Calculated properties

bilayer with ZrNBr on top of MoSe2; HSE06 with r²SCAN's spin-orbit shift; calculated energy gap of the bottom layer: 1.795 eV; calculated energy gap of the top layer: 2.579 eV